compound; space group; system; method; remark; result
ScFeIrRh; F-43m; (110) surface, 4.4 Å film; BLYP; -; magnetic moment 0.85 μ_B/atom
Ta₂Nb₄As₃P₃; Cm; vanadium substitutional on Nb (site 1 of 4), substituted fraction x = 1/12; r2SCAN+SOC; -; DOS near E_F (about ±0.4 eV) 0.240 states/eV per atom
HfNbSe₂Te₂; Cm; -; r2SCAN+D3(BJ); -; "unit-cell edge length a 14.46 Å; b 3.700 Å; lattice constant c 6.448 Å; mass per unit volume 7.264 g/cm3; average nearest-neighbor distance ⟨d_NN⟩ 2.686 Å; average nearest-neighbor distance around Se (CN = 3) 2.625 Å"
SrPtZn; P63/mmc; -; vdW-DF2; doubtful: it includes the strain energy of another functional's geometry; E_f -0.93 eV/atom
MgTiZn₂; -; (110) film, thickness ~9 Å, Cd replacing the outermost Mg atoms; r2SCAN; -; DOS near E_F (about ±0.2 eV) 0.613 states/eV per atom
L10 VIr; -; (101) surface, 4.4-Å-thick slab; r2SCAN; -; calculated bandgap energy 0.00 eV
Mn₂Fe₂Pt₄Ni₅; Cm; -; SOGGA; doubtful: it includes the strain energy of another functional's geometry; E_f -0.11 eV/atom
La₃Zn₂Ga; Cmmm; (100) surface, 5.2-Å-thick slab; r2SCAN; -; E_surf 0.86 J/m2